Simulation summary

## ordered SnSe0.5Te0.5 in Pmn2_1, #31
LDA results
remark: doubtful
m_e*: 0.23 m₀

## spinel CdGa2O4 in Fd-3m, #227, pressurized to 4 GPa
GLLB-SC results
m_e*: 0.27 m₀

## ZnSiO3 in Pnma
r2SCAN results
m_e*: 0.34 m₀

## CuAgTlAlS4 in I-4, #82
WC results
m_e*: 0.10 m₀

## C12H8AuN5O3 in C2, #5, -0.75% biaxial strain parallel to (001)
r2SCAN+D3(BJ) results
m_e*: 3.43 m₀

## BaAgPO4 in I-4, #82
BLYP results
m_e*: 0.58 m₀

## lithium cadmium indium selenide (LiCd2InSe4) in I-42m, #121, -3% biaxial strain parallel to (001)
r2SCAN results
m_e*: 0.17 m₀

## C2H8MgN2O4S2 in P21/c, at 2 GPa
r2SCAN+D3(BJ) results
m_e*: 1.63 m₀

## strontium titanium lead oxide (Sr2TiPbO6) in R3, #146, same cell size and shape as Sr2ZrPbO6
PBEsol results
m_e*: 0.54 m₀

## GeSe2 in I-42d, #122, +2.4% (001) biaxial strain, out-of-plane dimension fixed
LAK results
remark: doubtful
m_e*: 0.38 m₀

## ScAsO3 in R3m, #160
r2SCAN+D3(BJ) results
m_e*: 1.11 m₀

## C4H11NO2 in P21/c, at 3 GPa
r2SCAN-L results
m_e*: 1.22 m₀

## cesium gold selenide (CsAuSe2) in P4/mbm, #127, pressurized to 2 GPa
r2SCAN results
m_e*: 0.53 m₀

## Cu4Al2InBS8 in C2, #5, -0.5% biaxial strain parallel to (001)
PBEsol results
m_e*: 0.21 m₀

## ordered Mg0.4Zn0.6O in Imm2, #44, -4.5% (001) biaxial strain, out-of-plane dimension fixed
PBEsol results
m_e*: 0.26 m₀

## NiAg2Mn2O6 in R3
PBEsol results
m_e*: 1.25 m₀